Computed values

[PET-OMat-S (machine-learned potential)] YLuCu₂Si₂ [P-6m2] (remark: without LO-TO splitting): highest-frequency Γ mode without LO–TO splitting = 334 1/cm
[PBEsol] AgHgPS2O2 [C2] (remark: without LO-TO splitting): highest-frequency Γ mode without LO–TO splitting = 1082 1/cm